DFT results

Crystal, Theory, Remark, 0 K thermochemical threshold energy [eV]
gas-phase dissociative electron attachment e⁻ + InMe2(StBu) → InMe2⁻ + StBu, r2SCAN-D4//ωB97X-D3(BJ), not checked against measurements, 1.90